γ-TiCu (No. 129)
functional: r2SCAN + Boltzmann transport with electron-phonon scattering
remark: this method missed its lab check
a-axis phonon-limited resistivity at 295 K: 16.3 μΩ·cm
phonon-limited electrical resistivity along c at 295 K: 25.7 μΩ·cm
phonon-limited electrical resistivity at 295 K from the direction-averaged conductivity: 18.6 μΩ·cm
carrier mean free path of the electrons at 295 K, as the ρλ product over the electron-phonon resistivity: 6.07 nm

an isolated pair of neutral Ni and Ag atoms, lowest electronic state found, classical scattering by the repulsive part of the potential, by centre-of-mass energy
functional: scalar-relativistic MP2
remark: not checked against measurements; less sure, as one determinant describes the pair poorly
transport cross-section σtr at E = 100 eV: 4.15 Å²

a (110) superlattice of rutile TiO2 and GeO2, 3 and 1 cation planes in turn, stress-free, space group Pmmm
functional: r2SCAN+rVV10
remark: not checked against measurements
effective coordination number of Ge: 6
largest germanium shift from the ideal position: 0.00 Å
largest oxygen shift from the ideal position: 0.06 Å

(Ca, Mo) co-doped monoclinic HfO₂ (P21/c) with 6.25% Ca and 6.25% Mo on the cation sites, zero external stress, random alloy modelled by one Hf₂₈Ca₂Mo₂O₆₄ SQS
functional: DFT-r2SCAN
orientationally averaged static dielectric constant, clamped cell: 19.8
ε_min^S (static, smallest principal value): 15.9
intermediate principal value of the clamped static dielectric tensor: 21.0
largest principal static relative permittivity ε^S: 22.4

the gas-phase dissociative electron attachment e⁻ + Rh(EtCp)(CO) → Rh(CO)⁻ + EtCp
functional: B2GP-PLYP-D3(BJ)//ωB97X-D3(BJ)
remark: not checked against measurements; a ground state's spin is unsure
thermochemical threshold at 0 K: 1.68 eV

the gas-phase dissociative ionization e⁻ + SiF4(py) → SiF3(py)⁺ + F + 2 e⁻, py: pyridine
functional: PBE0-D3(BJ)//ωB97X-D3(BJ)
remark: not checked against measurements
thermochemical threshold at 0 K: 11.31 eV

gaseous InO2, name: indium dioxide
functional: ωB97X-D3(BJ)
Hirshfeld charge of the indium atom: 0.78 e
least positive oxygen partial atomic charge (Hirshfeld): -0.52 e
most positive Hirshfeld charge on a single O atom: -0.26 e
Hirshfeld spin on In: 0.02
minimum Hirshfeld spin population on any O atom: 0.02
maximum Hirshfeld net spin (α − β) at any one oxygen centre: 0.96

planar-constrained hexagonal h-GaN with 25% of the cations replaced by Mg and 12.5% by Nb, zero external stress, random alloy modelled by one Ga₃₀Mg₁₂Nb₆N₄₈ SQS
functional: DFT-PBEsol
remark: not checked against measurements
total energy relative to the wurtzite structure: 190.5 meV per formula unit

splitting of surface-bound N₂H₄ into surface-bound NH₂NH and H on the ruthenium (0001) surface already carrying 1.9 ethylcyclopentadienyl ligands per square nanometer, 1.59 nm² surface supercell
functional: harmonic transition-state theory on optB88-vdW//rev-vdW-DF2
remark: the same calculation in rev-vdW-DF2 missed its lab check on clean surfaces' barriers
decadic logarithm of the forward rate coefficient in s⁻¹ at 200 °C: 6.9
decadic logarithm of the forward rate coefficient in s⁻¹ at 300 °C: 8.0
decadic logarithm of the forward rate coefficient in s⁻¹ at 400 °C: 8.8
log10 kb (s⁻¹ per site, unit coverages) at 300 °C: -0.7

clean Ir(111) surface, Cl atom (bonded to Al, and to Ir of the surface; one of 2 alike) of intact adsorbed AlCl3, at a coverage of 0.98/nm²
functional: r2SCAN ΔSCF on r2SCAN+rVV10 geometries
remark: not checked against measurements
Cl 2p3/2 binding energy shift relative to Cl bonded to Al in gas-phase AlCl₃ (work function of the adsorbate-free surface added): -2.43 eV
initial-state term of ΔEB(Cl 2p3/2) relative to Cl attached to Al in AlCl₃ gas, after adding the work function Φ of the adsorbate-free surface: 0.66 eV
final-state effect on the Cl 2p3/2 core-electron binding energy shift from Cl bonded to Al in gaseous AlCl₃, with energy scales aligned by adding the adsorbate-free surface's work function: -3.09 eV

ZnInGaO4 (R3m), Bi on Zn's site
functional: r2SCAN with HSE06 band edges
remark: spin-orbit coupling matters here, and is left out; the host's gap may be too narrow
ε(+2/+1) − Ev: 1.10 eV
Ec − ε(+2/+1): 1.93 eV

orthorhombic SrPtIn₄ (No. 63), r2SCAN-relaxed structure, a < c < b
functional: LAK
average Fermi velocity: 8.76 ×10⁵ m/s

layer of adsorbed NO on silicon-terminated Mo₅Si₃ (110), 1.01 nm² surface supercell
functional: RPBE//rev-vdW-DF2
remark: not checked against measurements; at best metastable in rev-vdW-DF2; lies above a mixture of thinner and denser layers in rev-vdW-DF2
mean adsorption energy (per adsorbate, negative for favorable adsorption) at a surface density of 8.0 nm⁻²: -1.30 eV

an O vacancy with added 2 H near the interface of amorphous HfO2 on amorphous In2O3, 1.0 Å into the amorphous HfO2 from interface 1
functional: DFT-r2SCAN
remark: one site in one model; a lower structure may be missing; the passivant doesn't stay bonded at the defect; not checked against measurements
ΔE_pass relative to H₂ molecules, EF at mid-gap of a-In₂O₃ (negative = exothermic): -2.94 eV

TiSi2 (Fddd), Ta on Si's site
functional: optB86b-vdW on r2SCAN geometries
remark: not checked against measurements
defect formation energy of dissolved Ta, chemical potentials fixed by bulk Ta and bulk Si: 1.52 eV

bare Cu(111), RuO4 adsorbed on a full inhibitor layer of pivalic acid (bound by tBuCOOH → C5H9O2* + ½ H2; 3.4 per nm²), less one molecule per cell,, 1.48 nm² cell
functional: transition-state theory on r2SCAN+rVV10
remark: not checked against measurements; the inhibitors move aside, over an unknown barrier; with estimated vibrations
Arrhenius E_des for intact molecular desorption at 250 °C: 4.08 eV
log10 of the attempt frequency for molecular desorption in s⁻¹ at 250 °C: 17.0
lg(k_des/s⁻¹), molecular desorption, T = 150 °C: -31.6
lg(k_des/s⁻¹), molecular desorption, T = 250 °C: -22.3
lg(k_des/s⁻¹), molecular desorption, T = 350 °C: -16.0

monoclinic HfO₂, copper-for-hafnium substitution, charge state -2, total spin 1/2, approximate point group C1
functional: r2SCAN on HSE06 geometries
total spin population on the Cu atoms: 0.67 electrons
total spin population on the Hf atoms: 0.01 electrons
total spin population on the O atoms: 0.32 electrons

gaseous GeH2(PMe3)⁺, doublet, cation of: dihydrido(trimethylphosphine)germanium
functional: ωB97X-D3(BJ)
Hirshfeld charge of the germanium atom: 0.30 e
charge from Hirshfeld population analysis on each terminal H bound to the central Ge: -0.01 e
Hirshfeld charge on the trimethylphosphine ligand: 0.72 e
Hirshfeld spin on Ge: 0.78
Hirshfeld spin population per terminal H on the central Ge: 0.05
sum of Hirshfeld atomic spin populations over the PMe3 ligand: 0.12

Si0.5Ge0.5(100)-(2×1), with one Cl on each dimer atom, etch step (*Si)SiCl3 + HCl(g) → *SiH + SiCl4(g) (HCl breaking the last Si-Si back bond; once the site has reacted with 2 Cl2), 1.22 nm² cell
functional: HSE06-D3(BJ)//r2SCAN+rVV10
remark: not checked against measurements; includes the strain of a crowded layer; one random arrangement of the alloy; other bonds change too
ΔEr from isolated reactants to desorbed products: -2.53 eV
reaction energy to the adsorbed products, referenced to the separated reactants, excluding desorption: -2.90 eV
product desorption energy: 0.38 eV

clean Mo(110) surface, reaction Ru(PhEt)(Et-chd) → C16H21Ru* + H* (by C-H scission; Ru(PhEt)(Et-chd) = (1-ethyl-1,4-cyclohexadiene)(ethylbenzene)ruthenium), 1.12 nm² surface unit cell
functional: r2SCAN+rVV10
remark: crowded by its periodic images
partial charge of the reacting C atom at the transition state from Bader analysis: -0.42 e
partial charge of the reacting H atom at the transition state from Bader analysis: -0.16 e

Si(100)-(2×1), with one H on each dimer atom, etch step (*Si)2(*SiH)Si(OH) + HF(g) → (*Si)2SiF(OH) + *SiH2 (HF breaking the Si-Si dimer bond), 1.18 nm² cell
functional: transition-state theory on ωB97M-V//r2SCAN+rVV10 with a CCSD(T) cluster correction
remark: r2SCAN+rVV10 missed its lab check on barriers
log10 of the rate per vacant site in s⁻¹ for barrier crossing from the gas phase, 1 Torr and 25 °C: -19.5
log10 of the rate per vacant site in s⁻¹ for barrier crossing from the gas phase, 1 Torr and 250 °C: -9.9
log10 of the rate per vacant site in s⁻¹ for barrier crossing from the gas phase, 1 Torr and 600 °C: -4.6
log10 of the kinetic constant in s⁻¹ for the adsorbed molecule passing over the barrier at 25 °C: -17.2
log10 of the kinetic constant in s⁻¹ for the adsorbed molecule passing over the barrier at 250 °C: -4.4
log10 of the kinetic constant in s⁻¹ for the adsorbed molecule passing over the barrier at 600 °C: 2.4

gas-phase reaction SiH3OCH(CH2N(CH3)2)(CH3) → CH3N(CH3)CH2C(CH3)O + SiH4
functional: rev-vdW-DF2//PBE0-D3(BJ)
remark: the same calculation in ωB97M-V missed its lab check on main-group barriers
enthalpy barrier at 298 K for one step: 224.9 kJ/mol

the reaction CH3CHCHC* → CH2CHCHC* + H* on Si-terminated NbSi2(10-12)
functional: harmonic transition-state theory on RPBE//rev-vdW-DF2
decadic logarithm of the forward rate coefficient in s⁻¹ at 200 °C: 0.7
decadic logarithm of the forward rate coefficient in s⁻¹ at 300 °C: 2.9
decadic logarithm of the forward rate coefficient in s⁻¹ at 400 °C: 4.5
log10 kb (s⁻¹ per site, unit coverages) at 300 °C: 6.2

GaAs (001) (clean, c(4x4) beta reconstruction), reaction CBr4(g) → CBr3* + Br* (dissociative adsorption) at the two atoms of one dimer (bare As and bare As), dimer at the centre of its block, simulation cell of 1.28 nm²
functional: r2SCAN+rVV10
change in the product's energy relative to the separated reactants on including ZPE: 0.00 eV

gaseous Zn(EtCp), name: (ethylcyclopentadienyl)zinc
functional: ωB97M-V//ωB97X-D3(BJ)
Zn 4s weight in the excess-electron MO of the fragmented anion: 88 %
C 2p weight in the excess-electron MO of the fragmented anion: 9 %
root-mean-square radius of the orbital occupied by the excess electron in the dissociated anion: 2.0 Å

gaseous MgEt2
functional: PBE0-D3(BJ)
dipole moment of the molecule, μ: 0.41 D
ε_HOMO: -5.89 eV
calculated ε_LUMO − ε_HOMO: 5.23 eV
zero-point energy (ZPE): 333.1 kJ/mol
S⦵(298 K): 377 J/(mol K)
strongest infrared absorption peak, harmonic wavenumber: 3009 1/cm

CH₂C(CH₂)NH adsorbate on the aluminum-terminated (001) face of θ-CuAl₂
functional: optB88-vdW//rev-vdW-DF2
remark: the same calculation in rev-vdW-DF2 missed its lab check; the surface itself rearranges
energy of formation from CH₄(g), NH₃(g) and H₂(g): 1.48 eV

polar orthorhombic (Pca21) ZrO₂ with Sc on 6.25% of the cation sites and compensating vacancies on 1.56% of the O sites, zero external stress, random alloy modelled by one Zr₃₀Sc₂O₆₃ SQS
functional: DFT-HSE06
orientationally averaged static dielectric constant, clamped cell: 24.6
low-frequency dielectric constant along [100], the long axis, at constant strain: 20.7
static dielectric tensor component ε22 at constant strain: 25.9
static dielectric constant parallel to the polarization axis c at constant strain: 27.1

the gas-phase ion-pair formation e⁻ + PHBr2 → PBr2⁺ + H⁻ + e⁻
functional: r2SCAN-D4//ωB97X-D3(BJ)
remark: not checked against measurements
thermochemical threshold at 0 K: 10.67 eV

Mo atom dissolved interstitially in amorphous TiO₂, charge +4, Fermi level at the gap centre, ⟨lowest-energy site⟩ averaged over the simulation cells
functional: HSE06 on r2SCAN geometries
remark: not checked against measurements; a learned potential made the glass; charge or spin leaves the guest in some cells; an electronic state is unsure
solution energy (atomic Mo reference): -9.47 eV

gas-phase dissociative electron attachment e⁻ + C6F14 → n-C4F9 + C2F5⁻, parent molecule: perfluorohexane
functional: B2GP-PLYP-D3(BJ)//ωB97X-D3(BJ)
remark: not checked against measurements
thermochemical threshold at 0 K: 1.74 eV

the reactant complex of the gas-phase ligand exchange MoO2Br2 + Al(C2H5)3 → MoO2(C2H5)Br + Al(C2H5)2Br, singlet
functional: PW6B95-D3(BJ)//ωB97X-D3(BJ)
remark: not checked against measurements
298 K enthalpy referenced to the isolated reactants: -61.4 kJ/mol